DFT results

With r2SCAN+rVV10, we obtain for WF6 on an AlN(10-10) slab terminated by one OH per top Al atom and one H per top N atom (undissociated, 1.08 molecules/nm²) (remark: partly dissociated, with a bond stretched by over 18%; the surface is metastable, as it has a lower form; at best metastable, as a reacted form is lower in r2SCAN+rVV10; a bond of the surface opens) a shortest W-O bond length between adsorbate and surface of 1.81 Å, a shortest F-Al bond length between adsorbate and surface of 1.80 Å, a smallest H-acceptor separation among surface-donated O-H···F hydrogen bonds of 1.56 Å and a largest change in W-F bond length on adsorption of 0.355 Å.